DFT results

According to r²SCAN on r²SCAN+rVV10 geometries, a C atom (in C6H6N; bonded to N and 2 C) of reacted aniline (split into C6H6N (on Si) and H (on N)) on pristine β-Si3N4(10-10) (coverage 0.76 per nm²) (remark: other products may be lower; less sure, as electrons probably drifted into a level that the hole pulls down) has a Bader atomic charge q(C) in the core-hole final state, hole charge counted of -0.79 e and an adsorbate Bader electron gain in the core-hole state (overstates charge transfer) of 0.31.